DFT results

Task: estimate the PBEsol result for ordered Sc$_{0.5}$Ga$_{0.5}$N(11$\bar{2}$0) (R$\bar{3}$m, no. 166) (4.7 Å film).
Answer: surface energy per unit area 2.54 J/m²

Task: estimate the r2SCAN result for a (0001) slab of Mn-Ir compound Mn$_3$Ir (about 8 Å thick, with Al for the outermost Mn).
Answer: density of electronic states g(E) within roughly 0.2 eV on either side of the Fermi level 0.890 states/eV per atom

Task: estimate the rev-vdW-DF2 result for a sheet of MoSSe (C2/m) (2 layers).
Answer: electron affinity (EA) 4.33 eV

Task: estimate the PBE result for PtZrSiGe (Pmn2$_1$, no. 31).
Answer: average distance from Ge to its 10 nearest neighbors 2.857 Å